{"compound": "monoclinic hafnium(IV) oxide", "system": "complex formed by a sulfur-on-oxygen substitution and a magnesium-on-hafnium substitution, charge -1, spin 1/2, on the O site with 3 Hf at a mean 2.08 Å, about C1 symmetry, nucleus: Hf with 6 O at 2.09 to 2.22 Å and 1 S at 2.47 Å, 2.47 Å from the atom with the most spin", "method": "HSE06", "remark": "this charge is never the stable one", "atomic spin population (Voronoi partitioning) [electrons]": 0.002, "atomic p spin population ρ_p (PAW sphere) [electrons]": -0.001, "N_d↑ − N_d↓ in the atom's PAW sphere [electrons]": -0.001}